| formula | space group | method | enthalpy of formation [eV/atom] |
|---|---|---|---|
| Cd3Cl8Pb | R-3m | r²SCAN+rVV10 | -1.40 |
| CaNi2O4 | C2/c | r²SCAN+U | -1.59 |
| C2GeTa3 | P63/mmc | r2SCAN | -0.55 |
| Ru3Sc2Si3Zr | Amm2 | r2SCAN | -0.98 |
| Hf3Ir2Ru | Cmmm | r2SCAN | -0.91 |
| In4Sc3Y | Pmma | r2SCAN | -0.54 |
| AtCa2N | P63/mmc | r2SCAN | -1.23 |
| C14H12O3 | P-1 | r²SCAN+rVV10 | -0.21 |
| AlGe | Cmc21 | r2SCAN | 0.07 |
| Cu3Ge | I4/mmm | r2SCAN | 0.04 |
| Al3Ta2Zn | P63/mmc | r2SCAN | -0.31 |
| FeGaIr2 | P4/mmm | r2SCAN | -0.33 |
| Cu3La6O16Sr2Ti | Cmmm | r2SCAN | -2.97 |
| BeI4Li2 | I-42m | r²SCAN+rVV10 | -1.03 |
| Au4GaGe3La2 | P-4m2 | r2SCAN | -0.69 |
| Au3Ga4PtSr2 | P-4m2 | r2SCAN | -0.70 |
| CaCl9Cs3Sr2 | P-3m1 | r²SCAN+rVV10 | -2.68 |
| S2Se4VW2 | P3m1 | r²SCAN+rVV10 | -0.74 |
| Br6Cs4Pu | Cmce | r²SCAN+U | -2.01 |
| CoGa3Rh4 | Pmmm | r2SCAN | -0.56 |
| Sc2CrCo5B2 | P4/mbm | r2SCAN | -0.33 |
| Cs3KSn2Zn2 | Pm | r2SCAN | -0.25 |
| Br6CeKTl2 | P21/c | r²SCAN+U | -1.70 |
| Pt6SiY2 | C2/m | r2SCAN | -1.15 |
| F6HgK2Pd | P21/c | r2SCAN | -2.13 |
| Ir12NiRh3 | P4/mmm | r2SCAN | 0.01 |
| Zr8Fe2Pd | C2/m | r2SCAN | -0.07 |
| Ba6Nb5S17 | P1 | r²SCAN+rVV10 | -1.75 |
| Be3Rb2S4 | Ibam | r2SCAN | -1.30 |
| Sr4AgIn12 | Im-3m | r2SCAN | -0.40 |
| InNiScZn | F-43m | r2SCAN | -0.38 |
| Cu3LaO12Rh4 | Im-3 | r2SCAN | -1.27 |